{"formula": "CaPt2AlSn", "sg": "P4/nmm", "case": "ε_[110] = +1%, uniaxial", "xc": "r²SCAN", "unit-cell parameter a [angstrom]": 4.252, "c lattice constant [angstrom]": 11.25, "density ρ [g/cc]": 9.403, "mean nearest-neighbour distance [angstrom]": 2.724, "shortest Ca nearest-neighbour distance [angstrom]": 3.244, "d_max from Ca to its first coordination shell [angstrom]": 3.657}
{"formula": "HfSn3O8", "sg": "P2", "case": "at 12 gigapascals", "xc": "r²SCAN", "unit-cell parameter a [angstrom]": 4.749, "b-axis lattice constant [angstrom]": 5.586, "c lattice constant [angstrom]": 5.127, "density ρ [g/cc]": 8.091, "mean nearest-neighbour distance [angstrom]": 1.998, "shortest Sn nearest-neighbour distance [angstrom]": 1.986}
{"formula": "AlB2-type PuB2", "sg": "P6/mmm", "xc": "GGA-PBEsol", "remark": "not the ground state", "unit-cell parameter a [angstrom]": 3.112, "c lattice constant [angstrom]": 3.941, "density ρ [g/cc]": 13.35, "mean nearest-neighbour distance [angstrom]": 2.087, "shortest Pu nearest-neighbour distance [angstrom]": 2.667, "d_max from Pu to its first coordination shell [angstrom]": 2.667, "experimental value": "a = 3.19 Å (hexagonal), density 12.47 g/cm³ (hexagonal)"}
{"formula": "C12O12Ru4S4", "sg": "I-43m", "case": "at 1.5 GPa", "xc": "r²SCAN+rVV10", "unit-cell parameter a [angstrom]": 9.759, "density ρ [g/cc]": 3.104, "mean nearest-neighbour distance [angstrom]": 1.400, "shortest C nearest-neighbour distance [angstrom]": 1.140, "d_max from C to its first coordination shell [angstrom]": 1.140, "volumetric strain [%]": -6.482}
{"formula": "Zr5S4", "sg": "I4/m", "case": "biaxial ε∥ = -0.75%, (001) plane", "xc": "r²SCAN", "unit-cell parameter a [angstrom]": 10.12, "c lattice constant [angstrom]": 3.576, "density ρ [g/cc]": 5.294, "mean nearest-neighbour distance [angstrom]": 2.652, "shortest Zr nearest-neighbour distance [angstrom]": 2.645, "d_max from Zr to its first coordination shell [angstrom]": 3.008}
{"formula": "Co5GaC2", "sg": "Immm", "case": "biaxial ε∥ = +1%, (001) plane", "xc": "GGA-PBEsol", "unit-cell parameter a [angstrom]": 2.848, "b-axis lattice constant [angstrom]": 5.001, "c lattice constant [angstrom]": 10.57, "density ρ [g/cc]": 8.571, "mean nearest-neighbour distance [angstrom]": 2.016, "shortest C nearest-neighbour distance [angstrom]": 1.919}
{"formula": "MnNi5Ga6", "sg": "Immm", "case": "+1% biaxial strain in the (001) plane", "xc": "GGA-PBEsol", "remark": "not the ground state", "unit-cell parameter a [angstrom]": 4.040, "b-axis lattice constant [angstrom]": 5.993, "c lattice constant [angstrom]": 11.99, "density ρ [g/cc]": 8.768, "mean nearest-neighbour distance [angstrom]": 2.468, "shortest Ga nearest-neighbour distance [angstrom]": 2.450}
{"formula": "WMoIr2Co4", "sg": "Amm2", "xc": "GGA-PBEsol", "unit-cell parameter a [angstrom]": 4.141, "b-axis lattice constant [angstrom]": 5.263, "c lattice constant [angstrom]": 9.062, "density ρ [g/cc]": 15.13, "mean nearest-neighbour distance [angstrom]": 2.540, "shortest Ir nearest-neighbour distance [angstrom]": 2.555}
{"formula": "YWN3", "sg": "C2/c", "case": "at 2.5 gigapascals", "xc": "HSE", "unit-cell parameter a [angstrom]": 10.88, "b-axis lattice constant [angstrom]": 9.318, "c lattice constant [angstrom]": 6.167, "density ρ [g/cc]": 7.146, "mean nearest-neighbour distance [angstrom]": 1.911, "shortest W nearest-neighbour distance [angstrom]": 1.770}
{"formula": "ZnSe", "xc": "HSE", "unit-cell parameter a [angstrom]": 5.699, "density ρ [g/cc]": 5.181, "mean nearest-neighbour distance [angstrom]": 2.468, "shortest Zn nearest-neighbour distance [angstrom]": 2.468, "d_max from Zn to its first coordination shell [angstrom]": 2.468, "experimental value": "a = 5.668 Å (cubic, 300 K), density 5.266 g/cm³ (cubic, 300 K)"}
{"formula": "Sr5CaO6", "sg": "C2/m", "case": "biaxial ε∥ = -1%, (010) plane", "xc": "HSE", "unit-cell parameter a [angstrom]": 6.194, "b-axis lattice constant [angstrom]": 10.91, "c lattice constant [angstrom]": 6.191, "density ρ [g/cc]": 4.834, "mean nearest-neighbour distance [angstrom]": 2.498, "shortest O nearest-neighbour distance [angstrom]": 2.457}
{"formula": "Fe3Co6Ni2Pd4", "sg": "Cm", "case": "Cm-type order, 67% pairs of dissimilar atoms", "xc": "GGA-PBEsol", "unit-cell parameter a [angstrom]": 4.449, "b-axis lattice constant [angstrom]": 7.697, "c lattice constant [angstrom]": 10.53, "density ρ [g/cc]": 9.915, "mean nearest-neighbour distance [angstrom]": 2.481, "conventional-cell β [°]": 98.55}
{"formula": "keatite (SiO2)", "case": "ε_[001] = +1.5%, uniaxial", "xc": "GGA-PBEsol", "unit-cell parameter a [angstrom]": 7.510, "c lattice constant [angstrom]": 9.230, "density ρ [g/cc]": 2.300, "mean nearest-neighbour distance [angstrom]": 1.616, "shortest O nearest-neighbour distance [angstrom]": 1.612, "d_max from O to its first coordination shell [angstrom]": 1.624, "experimental value": "unstrained SiO2 (hexagonal): density 2650 kg/m³ (298 K); unstrained SiO2 (keatite, tetragonal, P41212): a = 7.456, c = 8.604 Å"}
{"formula": "C6H18N8O6S2", "sg": "P-1", "case": "-1.2% biaxial strain in the (001) plane", "xc": "HSE06+D3", "unit-cell parameter a [angstrom]": 6.914, "b-axis lattice constant [angstrom]": 7.077, "c lattice constant [angstrom]": 7.843, "density ρ [g/cc]": 1.680, "mean nearest-neighbour distance [angstrom]": 1.108, "shortest N nearest-neighbour distance [angstrom]": 1.010}
{"formula": "WCrNi", "sg": "Imma", "case": "biaxial ε∥ = +2%, (010) plane", "xc": "r²SCAN", "unit-cell parameter a [angstrom]": 4.659, "b-axis lattice constant [angstrom]": 4.665, "c lattice constant [angstrom]": 6.963, "density ρ [g/cc]": 12.93, "mean nearest-neighbour distance [angstrom]": 2.467, "shortest Cr nearest-neighbour distance [angstrom]": 2.329}
{"formula": "Ti2TaAl3", "sg": "Cmmm", "case": "-3.6% uniaxial strain along [100]", "xc": "r²SCAN", "unit-cell parameter a [angstrom]": 3.844, "b-axis lattice constant [angstrom]": 12.14, "c lattice constant [angstrom]": 4.122, "density ρ [g/cc]": 6.176, "mean nearest-neighbour distance [angstrom]": 2.785, "shortest Ta nearest-neighbour distance [angstrom]": 2.786}
{"formula": "Fe4Pd4Pt5", "sg": "I4/m", "xc": "GGA-PBEsol", "unit-cell parameter a [angstrom]": 9.717, "c lattice constant [angstrom]": 3.849, "density ρ [g/cc]": 14.85, "mean nearest-neighbour distance [angstrom]": 2.617}
{"formula": "K2LiAg3V2O8", "sg": "P-4", "case": "biaxial ε∥ = -1%, (001) plane", "xc": "r²SCAN", "unit-cell parameter a [angstrom]": 5.585, "c lattice constant [angstrom]": 7.514, "density ρ [g/cc]": 4.524, "mean nearest-neighbour distance [angstrom]": 1.978, "shortest Ag nearest-neighbour distance [angstrom]": 2.261, "d_max from Ag to its first coordination shell [angstrom]": 2.326}
{"formula": "C34H26", "sg": "P-1", "case": "at 1 GPa", "xc": "rVV10", "unit-cell parameter a [angstrom]": 6.246, "b-axis lattice constant [angstrom]": 7.752, "c lattice constant [angstrom]": 11.23, "density ρ [g/cc]": 1.366, "mean nearest-neighbour distance [angstrom]": 1.131, "shortest H nearest-neighbour distance [angstrom]": 1.087}
{"formula": "Pb5SSe3Te", "sg": "R3m", "xc": "r²SCAN", "unit-cell parameter a [angstrom]": 4.391, "c lattice constant [angstrom]": 53.73, "density ρ [g/cc]": 7.957, "mean nearest-neighbour distance [angstrom]": 3.081}
{"formula": "Mo3S2Te4", "sg": "P3m1", "case": "at 1.5 gigapascals", "xc": "r²SCAN+D3(BJ)", "unit-cell parameter a [angstrom]": 3.378, "c lattice constant [angstrom]": 20.48, "density ρ [g/cc]": 7.074, "mean nearest-neighbour distance [angstrom]": 2.611, "shortest Te nearest-neighbour distance [angstrom]": 2.690, "d_max from Te to its first coordination shell [angstrom]": 2.691}
{"formula": "InGa3N4", "sg": "Pmm2", "xc": "r²SCAN", "unit-cell parameter a [angstrom]": 3.261, "b-axis lattice constant [angstrom]": 6.561, "c lattice constant [angstrom]": 4.632, "density ρ [g/cc]": 6.367, "mean nearest-neighbour distance [angstrom]": 1.975}
{"formula": "KInS2", "sg": "Pna21", "xc": "r²SCAN", "unit-cell parameter a [angstrom]": 6.538, "b-axis lattice constant [angstrom]": 10.70, "c lattice constant [angstrom]": 6.539, "density ρ [g/cc]": 3.168, "mean nearest-neighbour distance [angstrom]": 2.622, "shortest S nearest-neighbour distance [angstrom]": 2.459}
{"formula": "Hf2PdNi3Al2", "sg": "P3m1", "case": "-1.5% uniaxial strain along [11-20]", "xc": "r²SCAN", "unit-cell parameter a [angstrom]": 4.100, "c lattice constant [angstrom]": 8.191, "density ρ [g/cc]": 9.760, "mean nearest-neighbour distance [angstrom]": 2.491, "shortest Al nearest-neighbour distance [angstrom]": 2.419, "d_max from Al to its first coordination shell [angstrom]": 2.530}